First-principles data

DFT (r2SCAN) predicts that ScTaCoRu (P4mm) has a bulk resistivity times mean free path along the axis where the product is largest of 16.3 ×10⁻¹⁶ Ω m² and a spin polarisation of the current of 51 %.
r2SCAN+U gives Na4ZnCr3O8 (sodium zinc chromium oxide) (R-3m) a bulk resistivity times mean free path along the axis where the product is largest of 116 ×10⁻¹⁶ Ω m² and a spin polarisation of the current of 100 %.
DFT (r2SCAN) gives Sc3RhIn2GaGe2 (Amm2) a bulk resistivity times mean free path along the axis where the product is largest of 33.0 ×10⁻¹⁶ Ω m².
DFT (r2SCAN) predicts that the Ag-In-Al compound Ag2InAl2 (P4/mbm) has a bulk resistivity times mean free path along the axis where the product is largest of 13.4 ×10⁻¹⁶ Ω m².
r2SCAN+rVV10 gives Y4GeSb2As (P2/m) a bulk resistivity times mean free path along the axis where the product is largest of 32.4 ×10⁻¹⁶ Ω m².
r2SCAN+rVV10 predicts that SrMnC (strontium manganese carbide) (P4/nmm) has a bulk resistivity times mean free path along the axis where the product is largest of 609 ×10⁻¹⁶ Ω m².
DFT (r2SCAN) predicts that the Ca-Mg-Rh compound CaMg11Rh (C2/m) has a bulk resistivity times mean free path along the axis where the product is largest of 18.3 ×10⁻¹⁶ Ω m².
DFT (r2SCAN) predicts that Ni3Rh3Ir2 (C2/m) has a bulk resistivity times mean free path along the axis where the product is largest of 8.27 ×10⁻¹⁶ Ω m² and a spin polarisation of the current of -28 %.